Calculated properties

1. B2FeNi [Amm2], -1% uniaxial strain along [010]: DFT-PBEsol largest Ni–ligand distance in the first coordination shell 2.127 Å, mean ε_trans 0.304 %
2. Fe2Ni5Pt [Pmmm]: DFT-PBE largest Ni–ligand distance in the first coordination shell 2.609 Å
3. FeNi2Pt3 [Pmmm]: DFT-PBE largest Ni–ligand distance in the first coordination shell 2.717 Å
4. Pt2Ni2GeSi3 [Pm], -1.6% biaxial strain in the (001) plane: DFT-PBEsol largest Ni–ligand distance in the first coordination shell 2.967 Å, ε⊥ (normal to the (001) plane) 1.815 %